Computed values

Q: What does GGA-PBEsol give for the band of the Si-Si stretch of SiH3 bonded to Si (mixed with the motion of the slab's own bonds; one mode per cell) at the reacting site after the step SiH4(g) → SiH3* + H* (at the two atoms of one dimer (bare Si and bare Si)) on clean Si(001)-2×1 (2.4 nm² cell) (remark: the product may have lower forms)?
A: The harmonic vibrational wavenumber ν̃ is 450 cm-1.

Q: What does rev-vdW-DF2 give for the band of the O-H stretch of hydrogen-bonded OH bonded to Si (the lower in wavenumber of 2 such; one mode per cell) at the reacting site before the step O-H* + Hf(NEtMe)4 → O-Hf(NEtMe)3* + HNEtMe on amorphous SiO2 with 4.1 OH per nm² (1.5 nm² cell) (remark: such values missed their lab check in r2SCAN+rVV10; one small patch, and a learned potential made the glass)?
A: The harmonic vibrational wavenumber ν̃ is 3288 cm-1.

Q: What does rev-vdW-DF2 give for the band of the twist of NH2 bonded to two Si (mixed with the Mo-N stretch of N bonded to Mo and Si; one mode per cell) at the reacting site after the step N-H* + MoCl5 → N-MoCl4* + HCl on β-Si3N4(0001) with 6.0 NH2 and 6.0 NH per nm² (1.5 nm² cell) (remark: such values missed their lab check in r2SCAN+rVV10; the product may have lower forms)?
A: The harmonic vibrational wavenumber ν̃ is 1109 cm-1.